Simulation summary

Crystal & Space group & System & Functional & Calculated band gap [eV] \\
\hline
tetragonal Ge2 Si1 Sn1 Te8 & P-4 & - & HSE & 1.26 \\
trigonal Ge2 Si1 Sn1 & P3m1 & at a pressure of 6 GPa & MS2 & 0.00 \\